Within r²SCAN+rVV10, an unsupported monoclinic θ-Al₂O₃(2̄01) film (C2/m, 6 cation layers) (Miller indices referred to a 11.8 × 2.9 × 5.6 Å cell, 2×1 surface cell, 2 HF adsorbed per 41 Å² cell on each surface) (remark: not checked against measurements; sensitive to the arrangement of H) is found to have a magnitude of the difference between its faces' vacuum levels of 0.00 eV and a change in ionisation energy from the bare film (from the bulk band edge, mean of both faces) of -1.75 eV.

Within r²SCAN+rVV10, a C atom (in C5H5; bonded to H and 2 C; C-C 1.36 to 1.45 Å; one of 2 alike) of the adsorbed product of the step MgCp2 → Mg(C5H5)* + C5H5* on clean Ge(100)-p(2×2) with buckled dimers (coverage 0.78 × 10¹⁴ cm⁻²) (remark: the product may have lower forms) is found to have a bond length C-H of 1.08 Å and a height above the adsorbate-free surface's top heavy atom of 1.1 Å.

A nearest-neighbor Si_Al–Ti_Al pair in aluminum nitride (charge +1, spin 1/2, about C1 symmetry, nucleus: Al with 4 N at 1.86 to 1.95 Å, 3.15 Å from the atom with the most spin) was studied in DD-PBE0 on HSE06 geometries, where its quadrupole coupling eQVzz/h of ²⁷Al equals 4.85 MHz and its net spin on the atom (in its Voronoi cell) equals 0.003 electrons.

The reaction Co* + NbCl5(g) → [1 Nb in Co's place, with 3 Cl adsorbed]* + CoCl2(g) at a top Co atom (originally bonded to 5 O) on clean CoO(100) slab (1.42 nm² surface cell) was studied in rev-vdW-DF2//r²SCAN+rVV10 (remark: not checked against measurements; its electronic state is in doubt), where its reaction energy of the conversion equals -2.76 eV.

An O atom (bonded to 2 Ga and 1 Zn at 1.86 to 1.97 Å) in amorphous Ga-Zn-O with Ga:Zn = 1:2 (quenched sample no. 5, free of defects) was studied in r2SCAN (remark: such values missed their lab check; a learned potential made the glass), where its quadrupole coupling C_Q of ¹⁷O equals 4.77 MHz and its field-gradient asymmetry η equals 0.24.

Within PBEsol, one indium atom adsorbed on a 1T-phase ZrS₂ monolayer (remark: the same calculation in r2SCAN+rVV10 missed its lab check on barriers) is found to have a hopping diffusion barrier in the easiest direction of 0.144 eV.

Within LAK on r²SCAN geometries, an O atom (bonded to 3 Ga; 3.63 Å from the defect) at interstitial H (charge +1; as a hydroxyl; nearest metals Ga at 2.4 Å, Ga at 2.5 Å, Ga at 2.7 Å, Ga at 3.0 Å and Ga at 3.5 Å) in amorphous-phase Ga₂O₃ (remark: such values missed their lab check; a learned potential made the glass; includes a lasting rearrangement of the glass) is found to have a quadrupole coupling C_Q of ¹⁷O of 5.08 MHz.

Within HSE06 on r²SCAN+rVV10 geometries, perovskite CaTiO₃:Ba,Hf (6 Ba_Ca + 6 Hf_Ti per 8 f.u.) (one SQS supercell relaxed to zero stress, P1 symmetry) (remark: not checked against measurements) is found to have a theoretical band gap of 4.6 eV.

Within RPBE on r²SCAN geometries, a Bi-on-Al substitution in tetragonal TiAl3 (space group I4/mmm, #139) (the lowest of the inequivalent sites) (remark: not checked against measurements) is found to have a solution energy (against bulk Bi and bulk Al) of 1.38 eV.

An O atom (bonded to 2 Si at 1.61 to 1.67 Å with an angle of 126°; 2.4 Å from the defect's centre; 3.4 Å into the amorphous SiO2 from the electrode's outer plane) at an O vacancy (1.7 Å into the amorphous SiO2 from the electrode's outer plane) in a stack of amorphous SiO₂ layer between (110)-oriented tungsten electrodes with an additional 1.8 oxygen atoms per square nanometre was studied in LAK ΔSCF on r²SCAN geometries (remark: atoms' shifts narrowly missed their lab check; one small model of the interface; the stack has a lower, rebuilt form; the oxide's binding energies are probably too high), where its core-level O 1s binding energy (from the Fermi level, calibrated to one measured line) equals 531.95 eV.

Within LDA, a CuInP2S6-type monolayer of CuYP2S6 (in a form with no polar shift, on the polar form's lattice) (remark: not checked against measurements) is found to have an energy relative to the polar form of 134.68 meV per 10-atom cell.

tetragonal P42/nmc Hf₀.₅Zr₀.₅O₂ co-doped with La on 6.25% of cation sites and H on 3.12% of anion sites (cell and ions relaxed to zero stress, single Hf₁₅Zr₁₅La₂O₆₂H₂ SQS cell) was studied in PBEsol (remark: not checked against measurements), where its mean optical permittivity equals 5.38.

CH₂OH on Ir(111) with 2.9 preadsorbed CH₂CHCH₂ per nm² (surface cell area 1.03 nm²) was studied in optB88-vdW//rev-vdW-DF2 (remark: the same calculation in rev-vdW-DF2 missed its lab check on clean surfaces), where its formation energy (against CH4(g), H2O(g) and H2(g)) equals 1.10 eV and its change in adsorption energy from the clean surface (positive if weaker) equals 0.36 eV.

Within r2SCAN, P migration by the interstitial mechanism in CoAl (space group Pm-3m) (at the highest saddle for diffusion in three dimensions, P next to 2 Co and 3 Al, host Al displaced off the lattice sites) (remark: run without spin, though r2SCAN would give the crystal moments) is found to have a vibrational energy ħω of P in the fixed host (lower of two modes across the path) of 61 meV and a vibrational energy ħω of P in the fixed host (higher of two modes across the path) of 66 meV.

The band of the skeletal bend at CH bonded to two C and two Ru (mixed with the skeletal bend at CH bonded to two C and Ru; Ru-C stretch of CH bonded to two C and Ru; one mode per cell) at the reacting site after the step RuCp2 → Ru(C5H5)* + C5H5* on bare Ru(0001) (1.0 nm² cell) was studied in r²SCAN+rVV10 (remark: such values missed their lab check in r2SCAN+rVV10; the product may have lower forms), where its harmonic wavenumber equals 603 cm-1.

The reaction AlI2* + F* + SiI4(g) → AlI3* + SiFI3(g) at a top Al atom (originally bonded to 5 F) on α-AlF₃ (112̄0) (1.39 nm² surface cell) was studied in ωB97M-V//r²SCAN+rVV10 (remark: not checked against measurements; a state may be metastable), where its reaction energy of the ligand's uptake equals 0.68 eV.

Within r²SCAN+rVV10, the band of the N-C stretch of CH2 bonded to C and N (mixed with the C-C stretch of CH3 bonded to C; the 3rd highest in wavenumber of 4 such; 2 modes per cell) at the reacting site after the step Hf(NEtMe)4 → Hf(NEtMe)3* + NEtMe* on bare (0001) surface of β-Si₃N₄ (cell area 1.5 nm²) (remark: the product may have lower forms) is found to have a mean length of the stretching bonds of 1.471 Å, a Cartesian force constant between the bond's two atoms (along the bond) of 16.4 eV/Å² and a share of the named motion in the band of 34 %.

Within LC-ωPBE-D3(BJ)/SMD//B3LYP-D4, Si–O bond cleavage in Si(OSiH₃)₂(OH)-OH (a cluster model of SiO₂) by H₂PO₄⁻ in aqueous solution (with 3 extra explicit water molecules and 1 M etchant, via an associative route) (remark: this method missed its lab check; the change with temperature is unreliable) is found to have a log10 of the Eyring rate per bond in s⁻¹ (80 °C, 1 mol/L of etchant) of 4.7 and a log10 of the Eyring rate per bond in s⁻¹ (160 °C, 1 mol/L of etchant) of 4.3.

The Pd_Al defect in ordered Ga₀.₁₂₅Al₀.₈₇₅N (space group Cm) (chemically ordered alloy, 2a site, 4 N neighbors, mean bond length 1.90 Å) was studied in HSE06 (remark: a charge may not be stable), where its highest stable charge equals 2 e.

a ligand-exchange intermediate for MoOCl₃(g) + Al(C₂H₅)₃(g) → MoO(C₂H₅)Cl₂(g) + Al(C₂H₅)₂Cl(g) (doublet, with both the old and the new bonds, off the path) was studied in ωB97X-D3(BJ), where its Al-Cl distance (bond that the reaction forms) equals 2.24 Å and its Al-Cl Mayer bond order (bond that the reaction forms) equals 0.65.

Within optB86b-vdW, a bilayer of H-WSeTe (Te-W-Se from the bottom) on H-WSeTe (Se-W-Te from the bottom) sliding from AbA BcB to AbA CaC stacking (sites labeled bottom to top, uppercase for anions and lowercase for cations) (remark: not checked against measurements) is found to have a lattice constant (fixed at the lone layer's) of 3.410 Å, a change in the electrostatic potential step (vacuum above minus below) of 59.8 mV, a switchable 2D polarization (half the magnitude of the change in the vertical dipole per area) of 0.265 pC/m, a 2D elastic constant C11 of one layer of 109.8 N/m and a 2D elastic constant C12 of one layer of 17.9 N/m.

A nearest-neighbor Pd_Si–Hᵢ pair in silicon (most stable geometry for each charge state) was studied in HSE06, where its change in formation energy at a hydrostatic volume change of -1.5% (charge +1, Fermi level at the valence band top) equals 8 meV, its change in formation energy at a hydrostatic volume change of +1.5% (charge +1, Fermi level at the valence band top) equals -10 meV, its change in formation energy at +2% biaxial strain in the (001) plane in the most favourable orientation (charge +1, Fermi level at the valence band top) equals -43 meV, its change in formation energy at -1% strain under uniaxial stress along [110] in the most favourable orientation (charge +1, Fermi level at the valence band top) equals 28 meV and its change in formation energy at +1% strain under uniaxial stress along [110] in the most favourable orientation (charge +1, Fermi level at the valence band top) equals -93 meV.

Within HSE06-D3(BJ)//r²SCAN+rVV10, the reaction O-Ga(NMe2)2* + H2O → O-Ga(NMe2)(OH)* + HNMe2 (co-reactant's ligand exchange; following O-H* + Ga(NMe2)3 → O-Ga(NMe2)2* + HNMe2; the grafted Ga is bonded to one O and one OH of the surface) on (101) face of α-cristobalite (SiO₂) bearing 4.9 single silanols (≡Si–OH) per square nanometre (1.63 nm² supercell) is found to have a theoretical gap of the thin slab with its surface states (before the step) of 5.30 eV, a highest occupied level of the slab (before the step, relative to vacuum) of -6.24 eV, a lowest unoccupied level of the slab (before the step, relative to vacuum) of -0.94 eV, a theoretical gap of the thin slab with its surface states (at the transition state) of 5.26 eV, a theoretical gap of the thin slab with its surface states (after the step, with any gaseous product gone) of 5.71 eV and a highest occupied level of the slab (after the step, with any gaseous product gone, relative to vacuum) of -6.95 eV.

Within LAK on r²SCAN geometries, an O atom (bonded to 2 Ga and 1 Zn; to 2 Ga and 2 Zn without the defect; 3.77 Å from the defect) at interstitial H (charge -1; as H on metal; nearest metals Zn at 1.8 Å, In at 1.9 Å, Ga at 2.9 Å, Zn at 2.9 Å and In at 3.1 Å) in a-InGaZnO (In:Ga:Zn = 1:4:1) (remark: such values missed their lab check; a learned potential made the glass; usually not the lowest form at this charge) is found to have a quadrupole coupling C_Q of ¹⁷O of 4.81 MHz.